Computed values

According to rev-vdW-DF2//r2SCAN+rVV10, PH3 adsorbed on amorphous SiO2 with 4.1 OH per nm² (1.45 nm² cell) (remark: not checked against measurements; one patch of a glass that a learned potential made; the slab has a lower form) has an E_ads of the molecule (negative = bound) of -0.47 eV.